Computed values

the reaction CHNH* → CNH* + H* on Cu(111) was studied in rev-vdW-DF2, where its carbon-hydrogen distance in the activated complex (bond being broken) equals 1.46 Å, its modulus of the imaginary harmonic frequency of the transition structure on a rigid slab equals 743 cm^-1, its Q<sub>ads</sub>^TS (Bader, net) equals -0.41 e and its zero-point vibrational energy correction to the forward reaction barrier equals -0.21 eV.